MoAlB MAB phase, (001) surface plane, 7.7 Å film / DFT-PBEsol / mean distance to the nearest neighbour 2.141 Å / distance between the film's outermost nuclei 6.427 Å / shortest distance between two atoms 1.744 Å
3R-MoSSe, two-dimensional structure, 1 layer / WC (remark: doubtful) / ionization potential 5.29 eV
hexagonal K1 Mo3 Se3 (space group P63/m), point defect Cl_{Se}, 1 in 12 / DFT-PBEsol (remark: doubtful) / substitution energy 0.70 eV
monoclinic Cr1 Li2 O3 (space group C2/c), (001) surface plane, 7.0 Å film / DFT-PBE / net moment 0.33 μB per atom
tetragonal Cl5 K2 Na3 (space group I4/mmm), (100) surface plane, 4.2 Å film / PBE+D3 / ionization potential 6.28 eV
wurtzite boron monophosphide, (10-10) surface plane, 8.3 Å film / PBE+D3(BJ) / ionization potential 5.12 eV
ZrSnSe4 (space group P2/m), sheet, 3 layers / DFT-PBE / density of states within about 0.2 eV of the Fermi level 0.244 states/eV per atom
Li2AuP (space group P-3m1), neutral Au-on-P antisite, under +1.2% of biaxial strain in the (0001) plane (on the ordered crystal's own axes), 72-atom cell, from the pure elements / TPSS (remark: doubtful: it includes the strain energy of another functional's geometry) / defect formation energy 1.49 eV
tetragonal S2 Sc2 Se1 (space group I-4m2), (100) surface plane, 7.5 Å film / DFT-PBE / theoretical band gap 0.44 eV
rock-salt PbSe (space group Fm-3m), (001) surface, 6.1 Å film / HSE06@PBE / electron affinity 3.01 eV [observed: PbSe (Fm-3m): electron affinity = 4.2 eV]
zinc-blende calcium monosulfide, point defect As_{S}, 1 in 16 / MACE-MPA-0 (machine-learned potential) / substitution energy 2.41 eV
Ta3AlC2 MAX phase, neutral point defect C_{Al}, 48-atom cell / rev-vdW-DF2 / density of states within about 0.4 eV of the Fermi level 0.246 states/eV per atom
CuPt-ordered InGaAs2 (space group R3m), neutral point defect V_{As} (next to 1 Ga and 3 In), 28-atom cell / DFT-PBEsol / theoretical widest gap near the Fermi level 0.448 eV / theoretical gap between filled and empty levels 0.000 eV [observed: Ga0.5In0.5As (alloy): band gap = 0.8 eV (polycrystal, 100 K, direct, n = 5e16 to 2.5e18 cm-3, photoconductivity)]
monoclinic Ga1 In2 O8 Sc1 Zn2 (space group Pm) / DFT-PBEsol / density 5.931 g/cm³ / mean distance to the nearest neighbour 1.994 Å / lattice constant a 5.801 Å / lattice constant b 3.346 Å / lattice constant c 8.911 Å / β of the conventional cell 102.6 °
trigonal Cd1 S6 Zn5 (space group P3m1), point defect In_{Zn} (site 3 of 5), 1 in 15 / DFT-PBE / lattice constant a 3.935 Å / lattice constant c 19.40 Å / mean distance from the doped site to its 4 nearest neighbours 2.647 Å / change in volume per atom 2.500 %
rhombohedral Mo1 Se1 Te1 (space group R3m) / optB88-vdW (remark: doubtful: it includes the strain energy of another functional's geometry) / energy of formation -0.41 eV per atom
rhombohedral Al1 Mg1 O4 Sc1 (space group R3m), (11-20) surface plane, 6.5 Å film / DFT (r2SCAN) / ionization potential 6.05 eV
Sc2Hf2CuAg3 (space group I4mm) / revPBE (remark: doubtful: it includes the strain energy of another functional's geometry) / energy of mixing from ScHfCu2 and ScHfAg2 in the P4/mmm structure 13.64 meV/atom
alpha-NaFeO2-type potassium bismuth disulfide, (11-20) surface plane, 4.2 Å film / DFT-PBE / surface energy 0.20 J/m²
orthorhombic Pb5 S4 Se3 Sn2 (space group Imm2) / DFT-PBEsol / theoretical gap between filled and empty levels 0.022 eV
trigonal In3 Ni2 (space group P-3m1), (0001) surface plane, 5.3 Å film / DFT-PBEsol / density of states within about 0.2 eV of the Fermi level 0.671 states/eV per atom
tetragonal copper monoxide (space group P42/mmc), point defect Cl_{O}, under +1% of biaxial strain in the (001) plane, 25% Cl / DFT-PBEsol / density of states within about 0.4 eV of the Fermi level 0.615 states/eV per atom
InAlAsSb (space group R3m) / DFT-PBE / lattice constant a 4.394 Å / lattice constant c 21.42 Å / density 4.707 g/cm³ / mean distance to the nearest neighbour 2.585 Å / mean distance from Al to its 4 nearest neighbours 2.639 Å
orthorhombic sodium cobalt oxide (space group Pmmn), (010) surface plane, 8.6 Å film / DFT-PBEsol / mean distance to the nearest neighbour 1.983 Å / distance between the film's outermost nuclei 6.817 Å / shortest distance between two atoms 1.848 Å
orthorhombic C4 Ru1 Sc3 (space group Immm), (100) surface plane, 8.2 Å film / r2SCAN+D3(BJ)-ATM / density of states within about 0.2 eV of the Fermi level 0.526 states/eV per atom
monoclinic Mo2 S6 Zr1 (space group Cm), two-dimensional structure, 2 layers / DFT (LDA) / theoretical band gap 0.00 eV
rhombohedral Al2 Nb1 Ru4 Ti1 (space group R-3m) / DFT (r2SCAN) (remark: doubtful: it includes the strain energy of another functional's geometry) / energy of formation -0.80 eV per atom
orthorhombic nickel monogermanide, (010) surface plane, 7.0 Å film / revPBE / density of states within about 0.4 eV of the Fermi level 0.549 states/eV per atom
orthorhombic Mo1 Te4 W1 (space group Pmma), two-dimensional structure, 1 layer / rev-vdW-DF2 / electron affinity 3.87 eV
orthorhombic zirconium digermanide (space group Cmcm), (001) surface plane, 5.7 Å film / DFT-PBEsol / work function 4.21 eV
hexagonal Co3 Si2 (space group P-6m2), (11-20) surface plane, 7.5 Å film / DFT-PBEsol / work function 5.04 eV
trigonal C2 N2 Ti1 W3 (space group P3m1), point defect P_{C} (next to 6 W), 1 in 8 / DFT-PBEsol / lattice constant a 2.911 Å / lattice constant c 11.32 Å / mean distance from the doped site to its 6 nearest neighbours 2.288 Å / change in volume per atom 2.687 %